gaseous LaH(NMe2)2⁻ (doublet, anion of: bis(dimethylamido)hydridolanthanum) was studied in ωB97X-D3(BJ), where its Hirshfeld charge on the La atom equals 0.12 e, its Hirshfeld charge on the lone H on the central La equals -0.32 e, its Hirshfeld charge on each dimethylamido ligand equals -0.40 e, its Hirshfeld spin population on the La atom equals 0.92, its Hirshfeld spin population on the lone H on the central La equals 0.01 and its Hirshfeld spin population on each dimethylamido ligand equals 0.03.